DFT results

compound, system, method, Sb-As bond length (4 nearest As atoms) [Å], radial force constant kr between Sb and each of its 4 nearest As neighbours [eV/Å²]
zinc-blende AlAs, "Sb incorporated on the Al sublattice, in the q = +2 charge state", r²SCAN, 2.62, 6.0